the L10 ZnNi (110) surface in P4/mmm (film 11.5 angstroms in thickness) was studied in WC (remark: doubtful), where its density of electronic states g(E) within roughly 0.2 eV on either side of the Fermi level equals 0.411 states/eV per atom. Within PBE, the tungsten digermanide (110) surface in I4/mmm (film 9.4 angstroms in thickness) is found to have a density of electronic states g(E) within roughly 0.2 eV on either side of the Fermi level of 0.643 states/eV per atom.